Mg5Pt2AgIn2 (#127) | r2SCAN meta-GGA | volume: 19.6 Å³ per atom
Na3LiCr2S6 (C2/m) | r2SCAN meta-GGA | volume: 18.1 Å³ per atom